crystal & space group & case & functional & remark & magnetic moment [μB/atom] \\
\hline
Mn2Pb2STe3 & C2/m, #12 & - & SOGGA & not the ground state & 1.25 \\
V5Ba5O14 & P-3m1, #164 & - & PBEsol & - & 0.21 \\
CrAg2S2F & P-3m1, #164 & ferromagnetic alignment & GAM & - & 0.50 \\
FeCaSrN2 & C2/m, #12 & uniaxial [100] strain of -2.25%, laterally clamped & PBEsol & - & 0.00 \\